First-principles data

Compound	Space group	Functional	Remark	Energy of mixing from BaAgSb and BaAuSb in the I41md structure [meV/atom]
Ba4AgAu3Sb4 (barium silver gold antimonide)	C2	r2SCAN+SOC	doubtful: it includes the strain energy of another functional's geometry	1.487